DFT results

| formula | space group | theory | remark | mixing energy relative to MoPt$_{2}$Se$_{5}$Te and MoPt$_{2}$S$_{5}$Te in the Cm structure [meV per atom] |
|---|---|---|---|---|
| triclinic MoPt$_{2}$Se$_{4}$STe | No. 1 | MACE-MPA-0 (machine-learned potential) | doubtful: it includes the strain energy of another functional's geometry | -6.279 |